DFT results

Formula & Space group & System & Method & Result \\
\hline
SrPbSe2 & R-3m & - & r2SCAN+rVV10 & bulk modulus 50 GPa \\
Er$_{6}$PtI$_{10}$ & P$\bar{1}$, #2 & NM calculation & r2SCAN+rVV10 & density 6.63 g/cm³ \\
RbPt$_{2}$Zn$_{3}$ & Cmcm, #63 & - & r2SCAN meta-GGA & volume 20.7 Å³ per atom \\
Ni$_{7}$AlP & Pmmm, #47 & (101) face, NM calculation & DFT-LDA & surface energy 2.50 J/m² \\
La$_{2}$Ce$_{2}$TiN$_{5}$ & Immm, #71 & - & DFT (PBEsol) & bulk modulus 136 GPa \\
ZnGeMoO$_{6}$ & Pbcn, #60 & - & HSE06 hybrid DFT & calculated band gap 3.78 eV \\
MgAg$_{7}$BeIn$_{23}$As$_{16}$Se$_{16}$ & P1, #1 & - & HSEsol & volume 27.1 Å³ per atom \\
LiRe$_{2}$Al$_{5}$ & P4/mmm, #123 & - & r2SCAN meta-GGA & shear modulus 79 GPa; Young's modulus 200 GPa \\